DFT results

- tetragonal lithium orthothiophosphate (I4̄2m): DFT-PBE formation energy -0.9 eV per atom
- HfSTe, nanosheet, bilayer, 180° twist, S on top of S: PBE+D3(BJ) lattice constant a 3.753 Å, mean distance to the nearest neighbour 2.653 Å, height between the outermost atoms 9.577 Å, spacing of the two layers' centres 6.349 Å
- MoB4 (Immm): DFT-PBEsol volume 8 Å³ per atom
- CrMoN2 (P-3m1): MACE-MPA-0 (machine-learned potential) bulk modulus 411 GPa
- tetragonal InNiCuAg (P4/mmm), superlattice with 2/2 periodicity: DFT (r2SCAN) density of states within about 0.4 eV of the Fermi level 0.398 states/eV per atom
- Co2FeSi (Fm-3m): PET-OMat-S (machine-learned potential) volume 11 Å³ per atom
- CdMg3Se2S2 (Cm), 1 + 1 superlattice: WC hole mass (harmonic mean over directions) 0.542 m_e
- GaV₂N MAX phase: DFT-PBEsol (remark: doubtful: it includes the strain energy of another functional's geometry) formation energy -0.9 eV per atom
- BiSbTe3, sheet, two layers, parallel, Te over a deeper Te: PBE+D3(BJ) binding energy of the two layers 0.474 J/m²
- SnBiSbTe4, sheet, two layers, turned 180°, Te over a deeper Te: WC electron affinity 4.4 eV
- tetragonal ordered LiAg₂Sn₀.₅Ge₀.₅ (P4/mmm), superlattice with 1/1 periodicity: DFT-PBEsol density 7.966 g/cm³, mean distance to the nearest neighbour 2.751 Å, lattice constant a 4.484 Å, lattice constant c 6.602 Å, mean distance from Sn to its 8 nearest neighbours 2.855 Å, mean distance from Ge to its 8 nearest neighbours 2.716 Å
- monoclinic ordered BeI₀.₂₅Br₁.₅Cl₀.₂₅ (Pm), superlattice with 1/1 periodicity: r²SCAN+D3(BJ) electron effective mass 0.55 electron masses